Computed values

Task: estimate the r2SCAN on HSE06 geometries result for the Mg<sub>B</sub>–V<sub>N</sub> center in c-boron nitride (charge -1, spin 1/2, about Cs symmetry, nucleus: Mg with 3 N at 1.93 to 1.95 Å, part of the defect, 2.28 Å from the atom with the most spin) (remark: the isotropic part lacks core polarization).
Answer: A<sub>iso</sub>(²⁵Mg) 1.17 MHz and b(²⁵Mg) = (A∥ − a)/2 -3.07 MHz